Computed values

Lu2Ta3N4 (P6_3/mmc), compare: mixture
functional: LDA against the same mixture relaxed again
energy in LDA above the mixture of its competing phases: 27 meV per atom

Ga2Ge3O9 (Cm), compare: mixture
functional: LDA against the same mixture relaxed again
energy in LDA above the mixture of its competing phases: 37 meV per atom

Ga3O4 (C2/m), compare: mixture
functional: LDA against the same mixture
energy in LDA above the mixture of its competing phases: 24 meV per atom

hafnium(II) oxide (P-62m), compare: mixture
functional: LDA against the same mixture relaxed again
energy in LDA above the mixture of its competing phases: -17 meV per atom